With PBE0-D3(BJ) on r2SCAN+rVV10 geometries, we obtain for one Xe atom in hydrogenated amorphous silicon carbon nitride (SiCN:H) with 21 at.% H (model composition Si46N32C26H28) (remark: not checked against measurements; the glass is a bond-switching model; in some cells counted from a lower form of the glass) an insertion energy at the most favorable site (from the gas phase, negative when bound, median across 5 cells) of -0.35 eV.
Calculations on one Ne atom in amorphous SiO2 with one OH group to six Si (modelled as Si36O75H6) with r2SCAN+rVV10 (remark: not checked against measurements; the glass is a bond-switching model) yield an insertion energy at the most favorable site (from the gas phase, negative when bound, median across 5 cells) of -0.16 eV and a zero-point-corrected solution energy at the lowest-energy site (gas-phase reference, negative when bound, median over 5 cells) of -0.15 eV.
With PBE0-D3(BJ) on r2SCAN+rVV10 geometries, we obtain for one HF molecule in non-crystalline SiOCN with 11 atom % H (represented by Si40O40N18C10H14) (remark: not checked against measurements; the glass is a bond-switching model; for the intact gas, which may also react with the glass) an insertion energy at the most favorable site (from the gas phase, negative when bound, median across 5 cells) of -0.68 eV.
Calculations on one Ne atom in a-SiO2 with r2SCAN on r2SCAN+rVV10 geometries (remark: not checked against measurements; a learned potential made the glass) yield an insertion energy at the most favorable site (from the gas phase, negative when bound, median across 5 cells) of -0.06 eV.